Calculated properties

Task: estimate the RPBE//rev-vdW-DF2 result for H2O2(ads) → OOH(ads) + H(ads) on Mo(110) at a CO precoverage of 12.5 nm⁻² (lateral cell area: 1.12 nm²) (remark: the barrier may be far too high, as the path may not begin at the reactant's lowest pose; any barrier to entering the layer is left out; only an estimate, as no saddle converged; a reactant or product has no intact minimum).
Answer: ETS − E(gas-phase reactant) 1.65 eV

Task: estimate the RPBE//rev-vdW-DF2 result for the reaction Ru(dmpd)2* → Ru(CH3C(CH2)CHC(CH2)CH2)(dmpd)* + H* on Ru(10-15) precovered with 1.2 dmpd per nm² (1.69 nm² cell, dmpd: 2,4-dimethylpentadienyl).
Answer: ETS − E(gas-phase reactant) 1.41 eV